Computed values

CuCrS2 in R3m, (11-20) surface, 5.2 Å film
functional: AM05
remark: doubtful: it includes the strain energy of another functional's geometry
surface energy: 0.8 J/m²

Mg4IrRh3 (10-10) surface in No. 166, 3.8 Å film
functional: HSE06
remark: doubtful: it includes the strain energy of another functional's geometry
surface energy: 1.7 J/m²